First-principles data

With HSE06, we obtain for Be on Al's site next to Ti on Al's site in wurtzite AlN (space group P63mc) (charge +1, spin 1/2, about Cs symmetry, nucleus: Al with 4 N at 1.87 to 1.90 Å, 1.89 Å from the atom with the most spin, mean of 2 alike) (remark: the isotropic part lacks core polarization) a ²⁷Al principal hyperfine constant Aii (smallest in magnitude) of -25.2 MHz, an intermediate-magnitude principal value of the ²⁷Al hyperfine tensor of -28.0 MHz and a principal ²⁷Al hyperfine coupling of largest magnitude of -28.8 MHz.